First-principles data

We ran HSE06 on F on Te's site in CuGaTeS [Cc] and found that its (+1/−1) defect level above the top of the valence band is 1.00 eV and its (+1/−1) defect level below the bottom of the conduction band is 0.63 eV.